DFT results

[HSE06] C12H14Cl2I4N2Pb [P2_1/c]: calculated band gap = 2.9 eV
[r2SCAN+U+rVV10 shifted to the HSE06 gap] MoN2F4 [P-1]: refractive index at 589 nm (at 56° from c) = 1.47, refractive index at 589 nm (at 22° from a) = 1.67, refractive index at 589 nm (at 32° from b) = 1.75
[r2SCAN] Fe2CrSe4 [P-1]: bulk over shear modulus = 1.88, longitudinal sound speed = 4.06 km/s, transverse sound speed = 2.26 km/s, mean sound speed = 2.52 km/s, Debye temperature = 278 K, minimum lattice thermal conductivity = 0.65 W/(m K)
[r2SCAN shifted to the HSE06 gap with spin–orbit coupling] Na2LaBiO4 [P2/m]: refractive index at long wavelengths = 2.15, electronic permittivity = 4.63, refractive index at 589 nm = 2.26, birefringence at long wavelengths = 0.173, birefringence at 589 nm = 0.201, onset of direct absorption at 1 per μm = 2.93 eV